First-principles data

| Formula | Symmetry | System | Method | Remark | Result | measured |
|---|---|---|---|---|---|---|
| alpha-bismuth(III) oxide | - | ε = +2% along [100], all other strain components zero | evGW0@r2SCAN | - | calculated lowest direct bandgap 3.634 eV | unstrained Bi2O3 (β, tetragonal, P-421c): band gap 2.58 eV |
| Sc5Co4Sn | P4/mmm | - | HSE06 hybrid DFT | doubtful: it relaxed to a cell whose proportions differ from the given one's by over 8% | net magnetic moment μ 0.19 μB per atom | - |
| MnBPb | P2$_{1}$/m | spin-parallel state | r2SCAN meta-GGA | - | net magnetic moment μ 1.25 μB per atom | - |
| gamma-tellurium dioxide | - | ε = +2% along [001], all other strain components zero | DSH+SOC | doubtful: a control may not isolate what it is meant to, or may not be quite as described | strong-absorption onset (α = 10 μm⁻¹) 5.636 eV | - |
| Al$_{7}$NP$_{6}$ | I$\bar{4}$m2 | - | GGA-PBEsol | - | formation energy from the elements -0.60 eV atom⁻¹ | - |
| ZrRuFeGe | F-43m | - | optPBE-vdW | - | formation energy from the elements -0.43 eV atom⁻¹ | - |
| CsAlSe2 | C2/c | - | r2SCAN meta-GGA | - | calculated lowest direct bandgap 3.415 eV | - |
| Nd$_{2}$MnIr$_{4}$As$_{3}$ | P$\bar{4}$m2 | - | SevenNet-l3i5 (machine-learned potential) | doubtful: it relaxed to a cell whose proportions differ from the given one's by over 8% | formation energy from the elements -0.71 eV atom⁻¹ | - |
| SrCaMg$_{4}$Al$_{4}$N$_{8}$ | P1 | biaxially strained by +2.25% in the (001) plane, cell otherwise fixed | SevenNet-l3i5+D3(BJ) (machine-learned potential) | - | E(ε) − E(0) 10.61 meV atom⁻¹; average in-plane stress (tensile positive) 5.975 GPa | - |
| Nb$_{2}$Mo$_{3}$Se$_{10}$ | Cm | at p = 3 GPa | r2SCAN+D3(BJ) | - | distance from molybdenum to the furthest atom in its first coordination sphere 2.543 Å; ΔV/V$_{0}$ -5.470 % | - |
| C$_{10}$H$_{6}$B$_{2}$F$_{4}$N$_{4}$ | C2/m | at p = 6 GPa | MACE-MPA-0+D3(BJ) (machine-learned potential) | - | softest optical mode frequency at q = 0 (negative if unstable) -79.31 cm-1 | - |
| InBiSb2S3Te3 | Pm | - | r2SCAN+D3(BJ) | - | average In-site bond length (6 nearest neighbors) 2.820 Å | - |